Calculated properties

Ba2CuRhN2 (Pmmm); r2SCAN; mass density 6.49 g/cm³; E_hull (compound itself excluded from the hull) 44 meV/atom; cohesive energy (E_coh) 4.32 eV/atom; DOS at the Fermi level 0.35 per eV per atom